Relaxed structures from a DFT study of the ligand transfer F* + GaCl3 → Cl* + GaFCl2, which hands Cl to a top Hf atom (originally bonded to 5 F and 3 O) on fluorinated monoclinic HfO2(-111), with 18.3 F per nm²

They can include metastable forms and reference structures, such as a clean host or a free molecule. Learned potentials proposed many of the starting structures, and made any amorphous part.

A slab (Cl3F48GaHf36O48), relaxed in r2SCAN+rVV10 with the first 48 atoms held:
136
Lattice="11.8704 0 0 -4.9449 11.0328 0 0 0 27.5" pbc="T T F"
F 9.338 1.95 6.002
F 3.736 5.632 6
F -1.868 9.308 6
F 6.496 1.331 6.55
F 0.893 5.012 6.549
F 7.156 8.689 6.55
F 2.478 2.904 6.79
F 8.741 6.584 6.793
F 3.136 10.257 6.793
F -0.059 2.375 6.91
F 6.208 6.051 6.912
F 0.603 9.726 6.913
F 7.902 3.656 7.112
F 2.297 7.333 7.113
F -3.308 11.009 7.113
F 10.588 0.273 7.436
F 4.982 3.952 7.436
F -0.624 7.63 7.437
O 4.238 0.622 7.831
Hf 9.644 2.478 7.787
O -1.368 4.301 7.831
Hf 4.039 6.155 7.787
O 4.898 7.978 7.832
Hf -1.566 9.832 7.786
Hf 6.326 0.195 8.047
Hf 0.721 3.875 8.045
Hf 6.986 7.552 8.046
Hf 3.796 2.488 8.232
Hf -1.809 6.166 8.234
Hf 4.457 9.844 8.233
F 8.348 0.873 8.5
F 2.743 4.551 8.499
F -2.862 8.229 8.502
Hf 0.484 0.349 8.714
Hf 6.749 4.027 8.713
Hf 1.143 7.705 8.713
F 1.806 2.053 8.871
O 5.873 2.157 8.941
F 8.072 5.729 8.873
O 0.267 5.835 8.941
F 2.467 9.407 8.875
O 6.533 9.512 8.942
O -0.677 2.062 9.205
O 5.588 5.74 9.205
O -0.017 9.419 9.206
O 8.494 3.226 9.455
O 2.889 6.904 9.455
O -2.716 10.583 9.456
O 3.815 2.91 10.172
O -1.791 6.597 10.166
O 4.474 10.269 10.189
O 6.619 0.216 10.514
O 0.998 3.88 10.478
O 7.259 7.563 10.492
O 0.206 0.251 10.822
O 6.483 3.922 10.818
O 0.873 7.611 10.817
Hf 5.486 1.979 11.107
Hf -0.094 5.651 11.084
Hf 6.154 9.338 11.135
O 4.202 0.422 11.249
O -1.401 4.103 11.247
Hf -0.289 2.317 11.297
Hf 5.974 5.992 11.289
O 4.869 7.773 11.278
Hf 0.378 9.682 11.301
O 9.629 1.688 11.54
Hf 8.544 3.482 11.485
O 4.027 5.359 11.515
Hf 2.922 7.14 11.509
O -1.565 9.041 11.548
Hf -2.68 10.821 11.513
Hf 2.758 3.805 11.726
Hf -2.858 7.488 11.71
Hf 8.385 0.103 11.752
O 1.764 1.85 11.971
O 8.031 5.524 11.981
O 2.432 9.202 11.992
O 1.632 5.574 12.33
O -3.953 9.26 12.339
O 7.255 1.908 12.376
O -1.177 6.517 12.63
O 4.449 2.86 12.66
O 5.079 10.195 12.716
O -0.249 2.629 13.334
O 5.995 6.21 13.34
O 0.444 10.019 13.337
O 2.625 0.046 13.615
O 8.857 3.687 13.605
O 3.261 7.342 13.585
O 2.362 3.633 13.85
O -3.229 7.285 13.839
F 0.157 0.088 13.929
F 0.794 7.451 13.897
O 3.033 10.97 13.936
Hf 1.484 1.78 14.049
F 6.408 3.715 14.108
Hf 7.734 5.449 14.074
Hf 2.156 9.102 14.07
F -0.11 4.91 14.335
F 6.227 8.544 14.339
F 5.537 1.337 14.456
Hf 7.644 1.951 14.516
Hf -1.17 6.962 14.565
Hf 4.387 3.311 14.665
Hf 1.927 5.631 14.714
Hf -3.615 9.26 14.747
Hf 5.175 10.645 14.746
O 9.663 1.53 14.776
O -1.515 8.852 14.848
O 3.984 5.21 14.932
Hf 4.86 7.002 15.034
Hf -0.72 10.701 15.048
Hf -1.391 3.34 15.071
F 3.966 9.05 15.24
F -2.351 5.451 15.338
F 3.189 1.796 15.37
F 0.316 2.096 15.662
F 6.625 5.877 15.688
F 1.022 9.523 15.671
F 8.3 3.331 15.882
F 2.664 7.12 15.888
F 0.165 6.586 16
F 6.71 10.139 15.991
F -2.733 10.656 15.965
F 1.793 4.465 16.21
F 8.242 8.045 16.218
F 7.22 0.996 16.282
F 5.356 3.129 16.307
F 4.5 10.934 16.748
F 4.602 0.196 16.826
F 5.144 7.5 16.833
Cl -1.073 3.803 17.341
Ga 8.001 0.288 17.896
Cl 2.272 9.467 18.457
Cl 8.362 1.929 19.13
